DFT results

compound & system & method & remark & result \\
\hline
adsorbed N atom on NH-precovered Mo(110), NH precoverage 7.1 × 10¹⁴ cm⁻² & in-plane cell area 1.12 nm² & rev-vdW-DF2 & this method missed its lab check on clean surfaces; the layer has a lower arrangement that the search missed; the search may have missed a lower arrangement of the layer & formation energy referenced to gas-phase NH3 and H2 -0.81 eV; change in E_ads with respect to the pristine surface (positive = less strongly bound) 0.14 eV \\
Ru(cymene) adsorbed on Ru(10-11) & cymene: p-cymene & optB88-vdW//rev-vdW-DF2 & the same calculation in rev-vdW-DF2 missed its lab check & E_form (ref. Ru(s), CH4(g), H2(g)) 6.64 eV \\
SiF2I(ads) on PtSi(011) (b < a < c setting) with outermost Si layer & - & rev-vdW-DF2 & this method missed its lab check & formation energy w.r.t. HF(g) + SiH4(g) + HI(g) + H2(g) -4.16 eV \\
nitrogen substituting for oxygen in amorphous InGaZnO4 with a low density of 4.75 g/cm³ & site: O, original coordination: 2 Ga (1.83, 1.85 Å) + 1 Zn (1.90 Å), Fermi level: CBM, reference states: ½N2 and ½O2 & HSE06 (relaxed in HSE06) & a learned potential made the glass; not checked against measurements, and a related check on crystals missed; one site in one model & E_f (q = 0) 4.69 eV; E_f (q = -1) 4.32 eV \\
surface-bound AlH3Br on aluminum-terminated Al3Ta(110) & - & r²SCAN+rVV10//rev-vdW-DF2 & the same calculation in rev-vdW-DF2 missed its lab check & E_form (ref. Al(s), HBr(g), H2(g)) -2.61 eV \\
surface-bound CH2NCH on silicon-terminated TaSi2(10-12) & - & optB88-vdW//rev-vdW-DF2 & the same calculation in rev-vdW-DF2 missed its lab check; the surface itself rearranges & ΔE_form with CH4, NH3 and H2 gases as the energy reference 1.83 eV \\
interstitial Cl in amorphous In-Zn oxide (In:Zn = 5:1) & mean over sites, Fermi level at the conduction band minimum, against ½Cl2 & DFT-r2SCAN & a learned potential made the glass; not checked against measurements & E_f (q = -1) -0.50 eV \\
CH3CH2CH2* on Co(0001) & - & r²SCAN+rVV10//rev-vdW-DF2 & the same calculation in rev-vdW-DF2 missed its lab check & formation energy referenced to gas-phase CH4 and H2 1.55 eV \\
substitutional fluorine impurity (F_O) in amorphous In-Ga-Zn-O of composition In:Ga:Zn = 2:3:1 & site: O, original coordination: 2 Ga (1.86, 1.87 Å) + 1 In (2.30 Å), Fermi level: CBM, reference states: ½F2 and ½O2 & DFT-r2SCAN & a learned potential made the glass; not checked against measurements; one site in one model & E_f (q = +1) -0.81 eV; E_f (q = -1) 0.71 eV \\
SiH2N(CH3)2 adsorbed on Ni/Si-terminated NiSi(010) (axes b < a < c) & - & optB88-vdW//rev-vdW-DF2 & the same calculation in rev-vdW-DF2 missed its lab check & formation energy w.r.t. CH4(g) + NH3(g) + SiH4(g) + H2(g) -0.26 eV \\
CH2C* on Ir(111) & - & RPBE//rev-vdW-DF2 & the same calculation in rev-vdW-DF2 missed its lab check & formation energy referenced to gas-phase CH4 and H2 2.09 eV \\
Ti(N(CH3)2)Cp adsorbed on Si-terminated C54-TiSi2(111) & - & RPBE//rev-vdW-DF2 & the same calculation in rev-vdW-DF2 missed its lab check & reaction energy to form it from solid titanium and gaseous CH4, NH3 and H2 7.09 eV \\
CH2N adsorbed on Mo/Si-terminated tetragonal MoSi2(110) & - & RPBE//rev-vdW-DF2 & the same calculation in rev-vdW-DF2 missed its lab check & ΔE_form with CH4, NH3 and H2 gases as the energy reference 1.28 eV \\
F interstitial in amorphous In-Ga-Zn-O (In:Ga:Zn = 1:1:2) & fluoride site at q = -1, bond lengths F–Zn 2.01 Å and F–In 2.16 Å, E_F at the CBM, referenced to ½F2 & HSE06 (relaxed in HSE06) & a learned potential made the glass; not checked against measurements; one site in one model & E_f (q = -1) -3.57 eV \\
interstitial H near the interface of pseudomorphic Si0.75Ge0.25 on Si(001) & 1.3 Å into the Si from interface 1, bonded to 2 Si at charge +1, bonded to 1 Si at charge -1, Fermi level at the VBM of Si0.75Ge0.25, against H2 molecules & DFT-r2SCAN & one site in one model; not checked against measurements & E_f (q = +1) 1.30 eV; E_f (q = 0) 1.67 eV; E_f (q = -1) 1.91 eV \\
cyclo[C(CF3)CHC(CF3)OSiO] adsorbed on Rh(111) & - & r²SCAN+rVV10//rev-vdW-DF2 & the same calculation in rev-vdW-DF2 missed its lab check; the slab's lower magnetic state isn't used & formation energy with gas-phase HF, CH4, H2O, SiH4 and H2 molecules as reference 6.72 eV \\
CH(ads) on IrSi(011) (b < a < c setting) with outermost Si layer & - & RPBE//rev-vdW-DF2 & the same calculation in rev-vdW-DF2 missed its lab check & formation energy referenced to gas-phase CH4 and H2 2.24 eV \\
Mo(HF)NF3 adsorbed on the Mo/N-terminated (001) surface of β-Mo2N & - & optB88-vdW//rev-vdW-DF2 & the same calculation in rev-vdW-DF2 missed its lab check; some starts fell apart, so it may be short-lived & reaction energy to form it from solid molybdenum and gaseous HF, NH3 and H2 -5.05 eV \\
N on O's site in amorphous In-Ga-Zn oxide (In:Ga:Zn = 2:1:1) & at an O site originally bonded to Zn at 1.92 Å, Zn at 2.02 Å, In at 2.09 Å, In at 2.15 Å, Fermi level at the conduction band minimum, against ½N2 and ½O2 & HSE06 (relaxed in HSE06) & a learned potential made the glass; not checked against measurements, and a related check on crystals missed; one site in one model & E_f (q = +1) 5.43 eV; E_f (q = 0) 4.80 eV; E_f (q = -1) 3.67 eV \\
CNHC* on Ni(111) & - & RPBE//rev-vdW-DF2 & the same calculation in rev-vdW-DF2 missed its lab check & ΔE_form with CH4, NH3 and H2 gases as the energy reference 5.30 eV \\
CH3C(CH)NCCHN/CoAl(110) with mixed Al/Co termination & - & RPBE//rev-vdW-DF2 & the same calculation in rev-vdW-DF2 missed its lab check & ΔE_form with CH4, NH3 and H2 gases as the energy reference 7.98 eV \\
substitutional nitrogen impurity (N_O) in amorphous In-Ga-Zn-O of composition In:Ga:Zn = 2:1:3 & O site, host d(O–In) = 2.19, 2.22, 2.23, 2.25 Å, E_F = E_CBM, μ = ½E(N2) and ½E(O2) & DFT-HSE06 & a learned potential made the glass; not checked against measurements, and a related check on crystals missed; a single hole may be bound too weakly; one site in one model; includes a lasting rearrangement of the glass & E_f (q = 0) 4.79 eV \\
near-interface Si vacancy in HfO2/Si(001) & 3.1 Å into the Si from interface 1, the upper (001) face of Si against HfO2, at a site bonded to 4 Si, Fermi level at the VBM of Si, against Si & DFT-HSE06 & one site in one model; not checked against measurements & E_f (q = -1) 4.60 eV; E_f (q = -2) 5.54 eV \\
F dopant at the O site of amorphous In-Ga-O with cation ratio In:Ga = 1:2 & site average, E_F at the conduction-band edge, referenced to ½F2 and ½O2 & HSE06 (relaxed in HSE06) & a learned potential made the glass; not checked against measurements; some sites trap no further electrons; some of its traps are shallow in r2SCAN, and may ionise in a larger cell & E_f (q = -1) 0.51 eV \\